Computed values

We ran Meep, on r2SCAN on GdTaB4 (space group Pbam) and found that its WGP extinction ratio at 365 nm is 29.2 dB and its transmission of the wire grid at 365 nm is 65 %.

We ran DFT-r2SCAN on AuAl (space group Pnma) and found that its volume is 17.3 Å3/atom.